{"compound": "Ge2SiN4", "space_group": "R3m", "method": "r2SCAN+D3(BJ)", "remark": "doubtful: it includes the strain energy of another functional's geometry", "enthalpy of formation [eV atom⁻¹]": -0.43}
{"compound": "monoclinic C2 Nb5", "space_group": "#15", "method": "HSE", "remark": "doubtful: it includes the strain energy of another functional's geometry", "enthalpy of formation [eV atom⁻¹]": -0.49}
{"compound": "tetragonal As4 Be1 Mg1 Sn2", "space_group": "#82", "method": "GGA-PBEsol", "enthalpy of formation [eV atom⁻¹]": -0.20}
{"compound": "monoclinic N6 Ta3 Y1", "space_group": "#11", "method": "r2SCAN+SOC", "enthalpy of formation [eV atom⁻¹]": -1.38}
{"compound": "tetragonal Fe4 Hf5 Mo1", "space_group": "#123", "method": "r²SCAN", "enthalpy of formation [eV atom⁻¹]": -0.07}
{"compound": "Si4As3NO2", "space_group": "P1", "method": "TM", "remark": "doubtful: it includes the strain energy of another functional's geometry", "enthalpy of formation [eV atom⁻¹]": -0.85}
{"compound": "orthorhombic Ag1 Cu3 O4", "space_group": "#47", "method": "SevenNet-l3i5 (machine-learned potential)", "enthalpy of formation [eV atom⁻¹]": -0.45}
{"compound": "tetragonal Ag4 Al1 La5", "space_group": "#123", "method": "GGA-PBEsol", "enthalpy of formation [eV atom⁻¹]": -0.25}
{"compound": "BaAl2S4", "space_group": "P4/nbm", "method": "HSE", "enthalpy of formation [eV atom⁻¹]": -1.65}
{"compound": "orthorhombic Ga3 N1 P2", "space_group": "#44", "method": "r²SCAN", "enthalpy of formation [eV atom⁻¹]": -0.42}
{"compound": "ZrTi3Mo4Ge4", "space_group": "Pm", "method": "PET-OMat-S (machine-learned potential)", "enthalpy of formation [eV atom⁻¹]": -0.49}
{"compound": "hexagonal Ga1 Ge2 Hf3 Ir3", "space_group": "#189", "method": "GGA-PBEsol", "enthalpy of formation [eV atom⁻¹]": -0.88}
{"compound": "orthorhombic Au5 Rh3 Ti1", "space_group": "#44", "method": "PET-OMat-S (machine-learned potential)", "enthalpy of formation [eV atom⁻¹]": -0.16}
{"compound": "tetragonal Co1 Nb1 Si1", "space_group": "#129", "method": "r²SCAN", "enthalpy of formation [eV atom⁻¹]": -0.66}
{"compound": "monoclinic ordered In₀.₂Al₀.₈As₀.₄Sb₀.₆", "space_group": "#8", "method": "PET-MAD-S 1.6+D3(BJ) (machine-learned potential)", "enthalpy of formation [eV atom⁻¹]": -0.33}
{"compound": "Ta2Te2Se", "space_group": "C2/m", "method": "SOGGA", "remark": "doubtful: it includes the strain energy of another functional's geometry", "enthalpy of formation [eV atom⁻¹]": -0.50}
{"compound": "orthorhombic Ga2 In1 Pd8", "space_group": "#71", "method": "r²SCAN", "enthalpy of formation [eV atom⁻¹]": -0.52}
{"compound": "monoclinic ordered Ba₂.₅Sr₀.₅Pd₂Cd₂", "space_group": "#12", "method": "r²SCAN", "enthalpy of formation [eV atom⁻¹]": -0.46}
{"compound": "Ca2PbBr6", "space_group": "C2/m", "system": "sheet, 1 layer", "method": "r2SCAN+rVV10+SOC", "remark": "doubtful: it includes the strain energy of another functional's geometry", "enthalpy of formation [eV atom⁻¹]": -1.99}
{"compound": "monoclinic ordered Cs₀.₅Rb₃.₅AsI", "space_group": "#6", "method": "MS-PBEl", "remark": "doubtful: it includes the strain energy of another functional's geometry", "enthalpy of formation [eV atom⁻¹]": -0.69}
{"compound": "monoclinic Al2 Ga1 Mg2", "space_group": "#10", "method": "r²SCAN", "enthalpy of formation [eV atom⁻¹]": -0.01}
{"compound": "InGa2AsSb2", "space_group": "Cm", "method": "PET-OMat-S (machine-learned potential)", "enthalpy of formation [eV atom⁻¹]": -0.16}
{"compound": "monoclinic In2 Ni2 Sr1", "space_group": "#12", "method": "r2SCAN+rVV10", "enthalpy of formation [eV atom⁻¹]": -0.28}
{"compound": "Ba8Ag2AsP", "space_group": "C2/m", "method": "HSE", "remark": "doubtful: it includes the strain energy of another functional's geometry", "enthalpy of formation [eV atom⁻¹]": -0.53}
{"compound": "LaAg2Sn2", "space_group": "P4/nmm", "method": "GGA-PBEsol", "enthalpy of formation [eV atom⁻¹]": -0.47}
{"compound": "orthorhombic As1 Bi1 Hf2 Sc2", "space_group": "#74", "method": "r²SCAN", "enthalpy of formation [eV atom⁻¹]": -0.68}
{"compound": "monoclinic Ag1 Co5 Cu2 Ni4", "space_group": "#8", "method": "GGA-PBEsol", "enthalpy of formation [eV atom⁻¹]": 0.14}
{"compound": "AgSeF5", "space_group": "Cc", "method": "r²SCAN", "enthalpy of formation [eV atom⁻¹]": -1.61}
{"compound": "monoclinic ordered Ga₀.₅Al₀.₅P₀.₂₅Sb₀.₇₅", "space_group": "#8", "method": "r²SCAN", "enthalpy of formation [eV atom⁻¹]": -0.29}
{"compound": "ordered GeS₁.₅Te₀.₂₅Se₀.₂₅", "system": "two-dimensional structure", "method": "r²SCAN", "enthalpy of formation [eV atom⁻¹]": -0.18}
{"compound": "tetragonal Co1 Cr1 Rh2", "space_group": "#139", "method": "GGA-PBEsol", "remark": "doubtful", "enthalpy of formation [eV atom⁻¹]": -0.03}
{"compound": "monoclinic Mo1 Te4 V1", "space_group": "#8", "system": "two-dimensional structure, number of layers: 1", "method": "r2SCAN+D3(BJ)", "enthalpy of formation [eV atom⁻¹]": -0.20}